Ga2SiSe (I-42d, tetragonal), carbon at an interstitial site by the study of a defect in HSE06 (with r²SCAN's lattice and size correction) => defect's donor level by HSE06, below the conduction-band bottom 0.83 eV, defect's acceptor level by HSE06, above the valence-band top 1.08 eV, defect's deepest level by HSE06, from the nearer band edge 0.83 eV